## tetragonal LiMgP [P4/nmm]
DFT-HSE06 results
V/N: 18.2 Å^3/atom

## K9Pb [P4/nmm]
DFT-r2SCAN results
magnetic moment per atom: 0.00 μB/atom

## tetragonal KCrTe [P4/nmm]
DFT-r2SCAN results
magnetic moment per atom: 0.00 μB/atom

## hexagonal Ho5In3 [P6_3/mcm]
DFT-r2SCAN results
mass per unit volume: 8.52 g cm⁻³
energy above the lowest-energy combination of other phases: 22 meV/atom
density of states at the Fermi level: 1.13 per eV per atom

## CaBe4O5 [Cmc21]
DFT-HSE06 results
theoretical minimum direct band gap: 7.12 eV

## rhombohedral KNaSc2Te4 [R-3m]
r²SCAN+rVV10 results
magnetic moment per atom: 0.00 μB/atom

## rhombohedral Ir2B3 [R-3m]
DFT-r2SCAN results
magnetic moment per atom: 0.00 μB/atom

## SrLa3ZnNiO8 [Cm]
r²SCAN+U results
V/N: 13.3 Å^3/atom

## rhombohedral Pb2ScPaO6 [R3]
DFT-r2SCAN results
V/N: 15.1 Å^3/atom

## LuAc3Te6 [R-3c]
r²SCAN+D4 results
formation enthalpy: -1.76 eV atom⁻¹

## Na2SiN2 [Ibam]
HSEsol results
theoretical Eg: 3.64 eV

## LiCuAl2S4 [Pc]
DFT-PBE results
mass per unit volume: 2.70 g cm⁻³
energy above the lowest-energy combination of other phases: 6 meV/atom
crystal binding energy relative to isolated atoms: 4.08 eV atom⁻¹

## tetragonal SnS2 [P4_2/nmc]
DFT-r2SCAN results
formation enthalpy: -0.40 eV atom⁻¹
measured: SnS2 (P-3m1): formation enthalpy -167 kJ/mol (298 K)

## Ni2OF3 [Amm2]
DFT-HSE06 results
formation enthalpy: -1.99 eV atom⁻¹

## rhombohedral AgCu3O4 [R-3]
DFT-r2SCAN results
magnetic moment per atom: 0.00 μB/atom

## CaMg3 [Pm-3m], no spin
DFT-PBE results
formation enthalpy: -0.03 eV atom⁻¹

## monoclinic Lu2Y3P4 [C2/m]
DFT-r2SCAN results
mass per unit volume: 5.70 g cm⁻³
energy above the lowest-energy combination of other phases: 33 meV/atom
crystal binding energy relative to isolated atoms: 5.45 eV atom⁻¹
density of states at the Fermi level: 0.25 per eV per atom

## monoclinic ZnBeSi2O6 [C2]
DFT-r2SCAN results
theoretical Eg: 4.73 eV

## YAl3C3 [R3m]
DFT-r2SCAN results
formation enthalpy: -0.41 eV atom⁻¹

## orthorhombic LuInO3 [Pnma]
DFT-HSE06 results
theoretical Eg: 4.11 eV

## monoclinic Sr3P2S8 [Cm]
r²SCAN+rVV10 results
V/N: 23.6 Å^3/atom

## tetragonal Ca2ZnN2 [I4/mmm]
DFT-r2SCAN results
shear modulus of elasticity: 49 GPa
Young's modulus (Y): 124 GPa

## orthorhombic Ag2S [Cmcm]
r²SCAN, on the structure from r²SCANh results
r2SCAN electronic dielectric constant ε∞: 8.11

## orthorhombic ZrPtSi [Pnma]
DFT-r2SCAN results
mass per unit volume: 10.64 g cm⁻³
crystal binding energy relative to isolated atoms: 6.58 eV atom⁻¹
density of states at the Fermi level: 0.09 per eV per atom

## VO [P42/mmc]
r²SCAN+U results
magnetic moment per atom: 0.00 μB/atom

## tetragonal Pb2BrClF2 [P4mm]
DFT-r2SCAN results
theoretical Eg: 3.43 eV

## ZnOs2O6 [P42/mnm]
DFT-r2SCAN results
magnetic moment per atom: 0.00 μB/atom

## RbBiP2O7 [P1]
DFT-r2SCAN results
electronic contribution to the dielectric constant from r2SCAN: 2.85

## Mn2InAsTe [I4mm]
DFT-r2SCAN results
magnetic moment per atom: 0.00 μB/atom

## CrV3O6 [P1]
r²SCAN+U results
remark: the magnetic order is undecided
largest local moment: 2.38 μB
volume magnetization μ0M: 0.00 T

## orthorhombic B2O3 [Fdd2]
DFT-HSE06 results
theoretical Eg: 8.00 eV
measured: B2O3 (amorphous): optical gap 7.2 eV (UV absorption edge)

## triclinic K3Ni2O4(O2) [P1]
DFT-r2SCAN results
formation enthalpy: -1.19 eV atom⁻¹